First-principles data

| Compound | Space group | Functional | Remark | Result | expt. |
|---|---|---|---|---|---|
| HfTaTi6Si8 | Pmm2 | r2SCAN | - | ρ_calc 6.043 g cm⁻³; average nearest-neighbour interatomic distance 2.622 Å; lattice parameter a 3.633 Å; unit-cell parameter b 7.610 Å; unit cell dimension c 8.661 Å; mean distance d_avg of the 12 nearest atoms from the Hf site 2.825 Å | - |
| rhombohedral GeSb2Se4 | #166 | r2SCAN | - | ρ_calc 6.170 g cm⁻³; average nearest-neighbour interatomic distance 2.770 Å; lattice parameter a 3.944 Å; unit cell dimension c 37.88 Å; mean distance d_avg of the 6 nearest atoms from the Se site 2.906 Å | - |
| BaSrZr2O6 | Fm-3m | PBEsol | - | ρ_calc 5.812 g cm⁻³; average nearest-neighbour interatomic distance 2.251 Å; lattice parameter a 8.317 Å; mean distance d_avg of the 6 nearest atoms from the Zr site 2.079 Å | - |
| Ga4As3Sb | Amm2 | PBEsol | - | ρ_calc 5.368 g cm⁻³; average nearest-neighbour interatomic distance 2.476 Å; lattice parameter a 4.087 Å; unit-cell parameter b 8.185 Å; unit cell dimension c 11.57 Å; mean distance d_avg of the 4 nearest atoms from the As site 2.479 Å | - |
| SC16 GaAs | #205 | PBE | doubtful | ρ_calc 5.437 g cm⁻³ | GaAs (cubic, F-43m): density 5307 kg/m³ (single crystal) |
| α-MoB2 | #191 | r2SCAN | - | ρ_calc 7.432 g cm⁻³; average nearest-neighbour interatomic distance 1.966 Å; lattice parameter a 3.020 Å; unit cell dimension c 3.325 Å; mean distance d_avg of the 12 nearest atoms from the Mo site 2.409 Å | density 7780 kg/m³ (AlB2 type), a = 3.06, c = 3.12 Å (C32) |
| tetragonal PbGe4 | #119 | PBEsol | - | ρ_calc 6.315 g cm⁻³; average nearest-neighbour interatomic distance 2.536 Å; lattice parameter a 4.179 Å; unit cell dimension c 29.98 Å; mean distance d_avg of the 4 nearest atoms from the Ge site 2.547 Å | - |
| tetragonal Cr3Mn3Zn2C2 | #115 | PBE | - | ρ_calc 6.782 g cm⁻³; average nearest-neighbour interatomic distance 2.096 Å; lattice parameter a 3.881 Å; unit cell dimension c 7.729 Å | - |
| Ta3SiGe4 | P-43m | PBEsol | - | ρ_calc 7.530 g cm⁻³; average nearest-neighbour interatomic distance 2.445 Å; lattice parameter a 5.748 Å; mean distance d_avg of the 4 nearest atoms from the Ta site 2.521 Å | - |
| tetragonal Ba2TiZrO6 | #123 | PBEsol | - | ρ_calc 6.213 g cm⁻³; average nearest-neighbour interatomic distance 2.169 Å; lattice parameter a 4.096 Å; unit cell dimension c 8.121 Å; mean distance d_avg of the 6 nearest atoms from the Ti site 2.010 Å | - |
| rhombohedral In3Al2PSb4 | #160 | PBE | - | ρ_calc 4.786 g cm⁻³; average nearest-neighbour interatomic distance 2.670 Å; lattice parameter a 4.481 Å; unit cell dimension c 54.85 Å | - |
| In2AlBZrO6 | R3m | PBE | - | ρ_calc 4.492 g cm⁻³; average nearest-neighbour interatomic distance 1.822 Å; lattice parameter a 5.644 Å; unit cell dimension c 18.28 Å; average In-site bond length (first coordination sphere) 3.221 Å | - |